Computed values

Pd2LaB2C (space group #139) / r2SCAN / R at λ = 450 nm 39 % / R at λ = 550 nm 40 % / R at λ = 633 nm 35 % / R at λ = 650 nm 34 %
NbCs2I4Br2 (space group #139) / r2SCAN+rVV10 / E_hull 0.0 meV per atom / cohesive energy per atom 3.21 eV per atom / density ρ 4.75 g/cc / SOC-corrected formation energy -1.302 eV per atom